DFT results

Q: What does r2SCAN-D4//ωB97X-D3(BJ) give for the gas-phase dissociative ionization e⁻ + PCl2 → PCl⁺ + Cl + 2 e⁻ (remark: not checked against measurements)?
A: The thermochemical reaction threshold ΔE(0 K) is 12.69 eV.

Q: What does ωB97M-V//ωB97X-D3(BJ) give for the gas-phase dissociative electron attachment e⁻ + FeCpCl(CO) → FeCp(CO)⁻ + Cl (remark: not checked against measurements; a ground state's spin is unsure; spin-contaminated)?
A: The thermochemical reaction threshold ΔE(0 K) is 2.90 eV.

Q: What does PBE0-D3(BJ)//ωB97X-D3(BJ) give for the gas-phase ion-pair formation e⁻ + NbEtF4 → NbEtF3⁺ + F⁻ + e⁻ (remark: not checked against measurements)?
A: The thermochemical reaction threshold ΔE(0 K) is 9.30 eV.

Q: What does ωB97M-V//ωB97X-D3(BJ) give for the Al(SiH3)Cl + Cl⁺ + 2e⁻ channel in the electron ionization of gas-phase Al(SiH3)Cl2 (remark: not checked against measurements)?
A: The thermochemical reaction threshold ΔE(0 K) is 18.02 eV.

Task: estimate the r2SCAN-D4//ωB97X-D3(BJ) result for the gas-phase dissociative electron attachment e⁻ + Ta(NEtMe) → Ta⁻ + NEtMe (remark: not checked against measurements; an atom's spin-orbit lowering may be too small).
Answer: thermochemical reaction threshold ΔE(0 K) 3.44 eV

Task: estimate the ωB97M-V//ωB97X-D3(BJ) result for electron-impact ion-pair formation of Re⁺ and F⁻ from gas-phase ReF (remark: not checked against measurements; unsure, as CCSD(T) disagrees; includes a large, rough spin-orbit shift; a ground state's spin is unsure).
Answer: thermochemical reaction threshold ΔE(0 K) 9.11 eV

Q: What does r2SCAN-D4//ωB97X-D3(BJ) give for the reaction SiH2(OH)(g) + e⁻ → SiH2⁺(g) + OH(g) + 2e⁻ (remark: not checked against measurements)?
A: The thermochemical reaction threshold ΔE(0 K) is 13.34 eV.

Q: What does B2GP-PLYP-D3(BJ)//ωB97X-D3(BJ) give for the gas-phase dissociative ionization e⁻ + PhNMe2 → C8H10N⁺ (SMILES [CH2]N(C)c1ccccc1) + H + 2 e⁻ (parent molecule: N,N-dimethylaniline) (remark: this method's mean absolute error is over its lab check's limit)?
A: The thermochemical reaction threshold ΔE(0 K) is 9.29 eV.

Task: estimate the ωB97M-V//ωB97X-D3(BJ) result for the gas-phase dissociative electron attachment e⁻ + SiMe2(nBu) → SiMe(nBu)⁻ + CH3 (remark: not checked against measurements).
Answer: thermochemical reaction threshold ΔE(0 K) 2.22 eV

Task: estimate the ωB97M-V//ωB97X-D3(BJ) result for the reaction PtCl(CO)(g) + e⁻ → PtCl⁻(g) + CO⁺(g) + e⁻ (remark: not checked against measurements; unsure, as CCSD(T) disagrees).
Answer: thermochemical reaction threshold ΔE(0 K) 14.62 eV

Q: What does r2SCAN-D4//ωB97X-D3(BJ) give for the dissociation of an isolated NiOCl molecule into NiO and Cl⁻ upon capture of a free electron (remark: not checked against measurements)?
A: The thermochemical reaction threshold ΔE(0 K) is 0.20 eV.

Q: What does B2GP-PLYP-D3(BJ)//ωB97X-D3(BJ) give for the gas-phase dissociative ionization e⁻ + WOCl4(SMe2) → WOCl4 + Me2S⁺ + 2 e⁻ (remark: not checked against measurements)?
A: The thermochemical reaction threshold ΔE(0 K) is 9.40 eV.

Q: What does PBE0-D3(BJ)//ωB97X-D3(BJ) give for the reaction GeH3(OH)(g) + e⁻ → GeH3⁺(g) + OH⁻(g) + e⁻ (remark: not checked against measurements)?
A: The thermochemical reaction threshold ΔE(0 K) is 10.52 eV.

Task: estimate the B2GP-PLYP-D3(BJ)//ωB97X-D3(BJ) result for the gas-phase dissociative ionization e⁻ + MgMe(NH2) → MgMe + NH2⁺ + 2 e⁻ (remark: not checked against measurements).
Answer: thermochemical reaction threshold ΔE(0 K) 14.65 eV

Q: What does CCSD(T)//ωB97X-D3(BJ) give for the gas-phase dissociative electron attachment e⁻ + ZrMe(OMe) → ZrMe⁻ + OCH3 (remark: not checked against measurements; a ground state's spin is unsure)?
A: The thermochemical reaction threshold ΔE(0 K) is 4.29 eV.

Task: estimate the PBE0-D3(BJ)//ωB97X-D3(BJ) result for the gas-phase ion-pair formation e⁻ + HfEt(NMe2)3 → Hf(NMe2)3⁺ + C2H5⁻ + e⁻ (remark: not checked against measurements).
Answer: thermochemical reaction threshold ΔE(0 K) 8.72 eV

Task: estimate the r2SCAN-D4//ωB97X-D3(BJ) result for MoFCl2⁺ formation from gas-phase MoFCl3 (e⁻ + MoFCl3 → MoFCl2⁺ + Cl + 2e⁻) (remark: not checked against measurements).
Answer: thermochemical reaction threshold ΔE(0 K) 12.50 eV

Task: estimate the CCSD(T)//ωB97X-D3(BJ) result for the dissociation of an isolated RhI4 molecule into RhI3 and I⁻ upon capture of a free electron (remark: not checked against measurements; a ground state's spin is unsure).
Answer: thermochemical reaction threshold ΔE(0 K) -1.61 eV

Q: What does B2GP-PLYP-D3(BJ)//ωB97X-D3(BJ) give for the gas-phase dissociative ionization e⁻ + WOF4(NHMe2) → WOF3(NHMe2) + F⁺ + 2 e⁻ (remark: not checked against measurements)?
A: The thermochemical reaction threshold ΔE(0 K) is 22.39 eV.

Q: What does B2GP-PLYP-D3(BJ)//ωB97X-D3(BJ) give for the gas-phase dissociative ionization e⁻ + Si(NHtBu)2 → Si(NHtBu)⁺ + NHtBu + 2 e⁻ (remark: not checked against measurements)?
A: The thermochemical reaction threshold ΔE(0 K) is 10.16 eV.

Task: estimate the B2GP-PLYP-D3(BJ)//ωB97X-D3(BJ) result for the gas-phase dissociative electron attachment e⁻ + disilazane → NSi2H6⁻ + H (remark: not checked against measurements).
Answer: thermochemical reaction threshold ΔE(0 K) 1.68 eV

Q: What does B2GP-PLYP-D3(BJ)//ωB97X-D3(BJ) give for the gas-phase dissociative ionization e⁻ + SiMe(NH2)2 → Si(NH2)2 + CH3⁺ + 2 e⁻ (remark: not checked against measurements)?
A: The thermochemical reaction threshold ΔE(0 K) is 11.39 eV.

Task: estimate the r2SCAN-D4//ωB97X-D3(BJ) result for the gas-phase dissociative ionization e⁻ + NsBu2 → CH3CH2CHNCH(CH3)CH2CH3⁺ + CH3 + 2 e⁻ (parent molecule: di-sec-butylaminyl radical) (remark: not checked against measurements).
Answer: thermochemical reaction threshold ΔE(0 K) 8.86 eV

Q: What does ωB97M-V//ωB97X-D3(BJ) give for the gas-phase ion-pair formation e⁻ + ZnMe(NHMe) → ZnMe⁻ + NHMe⁺ (rearranged) + e⁻ (remark: not checked against measurements)?
A: The thermochemical reaction threshold ΔE(0 K) is 8.38 eV.